{"formula": "Ag2SeS3Ta2O14", "sg": "Pm", "xc": "MACE-MPA-0+D3(BJ) (machine-learned potential)", "bulk modulus B_0 [GPa]": 34}
{"formula": "WCrFeAl", "sg": "F-43m", "case": "point defect Si_Al, 1 out of 8", "xc": "r²SCAN", "remark": "doubtful: the cells may be in different spin or electronic states, so their differences needn't come from the stated change", "electronic density of states near the Fermi level (within about 0.4 eV) [states/eV per atom]": 0.705, "spin polarization P close to the Fermi level [%]": -67.33, "maximum atom-resolved spin moment [μB]": 1.337}
{"formula": "Sc6InS4", "sg": "P21/m", "case": "neutral Sc vacancy (3-fold site), 44-atom cell", "xc": "LDA", "electronic density of states near the Fermi level (within about 0.4 eV) [states/eV per atom]": 0.594}
{"formula": "AuAg5Zn6", "sg": "P-1", "xc": "r²SCAN", "remark": "doubtful: the k-mesh, or the interpolation on it, may be too coarse", "electronic density of states near the Fermi level (within about 0.4 eV) [states/eV per atom]": 0.225}